Simulation summary

| formula | symmetry | theory | energy of formation [eV per atom] |
|---|---|---|---|
| rhombohedral Sm2TlTe | No. 166 | r2SCAN+rVV10 | -1.1 |